crystal	symmetry	system	theory	remark	result
Al3NP2	P3m1	-	PET-MAD-S 1.6+D3(BJ) (machine-learned potential)	-	V/N 17 Å3/atom
MgRh2PdB	P4/mmm	-	SevenNet-l3i5 (machine-learned potential)	-	V/N 14 Å3/atom
Si3Sb4	P63/m	-	HSE06 hybrid DFT	without LO-TO splitting	top zone-centre optical mode 357 cm^-1
Zn3S2Se	P3m1	biaxially strained by -1.5% in the (0001) plane	PET-OMAD-S+D3(BJ) (machine-learned potential)	-	elastic strain energy 4.210 meV atom⁻¹; average of the two in-plane principal stresses (tension taken as positive) -2.329 GPa
VRh	Pm-3m	-	HSE06 hybrid DFT	-	total magnetic moment per atom 1.0 Bohr magnetons per atom
ordered Sc0.5Ga0.5N	Pmn2_1	-	DFT (PBEsol)	-	E_f -1.1 eV per atom
BaTaN3	Cmcm	-	r2SCAN meta-GGA	-	harmonic mean of the directional hole effective masses 0.782 m_0; maximum zone-centre vibrational frequency of the computational cell 1136 cm^-1
InTeS	Cmcm	under an applied pressure of 3 GPa	r2SCAN meta-GGA	-	V/N 25 Å3/atom